First-principles data

crystal & space group & case & method & remark & total magnetic moment per atom [μB per atom] \\
\hline
Co3Al4 & I4/mmm & - & r2SCAN+rVV10 & - & 0.52 \\
C14H16Cu2N8S4 & P-1 & under an applied pressure of 2 GPa & r2SCAN+rVV10 & - & 0.05 \\
Al4Fe3Ru & P4/mmm & - & vdW-DF2 & - & 0.26 \\
Cu3Nb & Pm-3m & fixed NbRu3 cell & LDA & doubtful & 0.00 \\
W2MnPtNi2 & P4mm & -1.6% biaxial strain in the (100) plane & HSE06 & - & 0.00 \\
PtCo2Fe & P4/mmm & - & vdW-DF-cx & - & 1.58 \\
AlMn2W & P4/mmm & - & GGA-PBEsol & doubtful & 0.17 \\
K4NiO4 & C2/m & spins alternating (110) planes & HSE06 & - & 0.00 \\